Calculations on full-Heusler Co₂MnSi (+1.5% biaxial strain in the (110) plane) with DFT-PBEsol yield a lowest zone-center optical phonon frequency (negative if imaginary) of 249.4 cm^-1.
Calculations on Al₂RhPt₂Ru (P-4m2, no. 115) with hybrid DFT (HSE06) yield a heat of formation of -0.19 eV atom⁻¹.
Calculations on MgGeN₂ (Cm, no. 8) with DFT (r2SCAN) yield a heat of formation of -0.63 eV atom⁻¹.
With HISS, we obtain for Ag₂YSi₂ (I4/mmm, no. 139) a K0 of 105 GPa.
With PET-OMat-S (machine-learned potential), we obtain for Ba₂NaKBr₆ (R3, no. 146) (-1.5% biaxial strain in the (0001) plane) an elastic strain energy of 0.926 meV per atom and a direction-averaged in-plane stress σip (positive for tension) of -0.273 GPa.
Calculations on GaRe₂C (R3m, no. 160) with DFT-PBEsol (remark: without LO-TO splitting) yield a highest optical phonon frequency at Γ of 689 cm^-1.
Calculations on 3R-WS₂ (-2.4% biaxial strain in the (0001) plane) with rev-vdW-DF2 yield an elastic strain energy of 20.46 meV per atom and a direction-averaged in-plane stress σip (positive for tension) of -7.583 GPa.
With DFT (r2SCAN), we obtain for MnSiO₃ (R-3, no. 148) (on the lattice of MnGeO3) a maximum atom-resolved spin moment of 4.346 Bohr magnetons.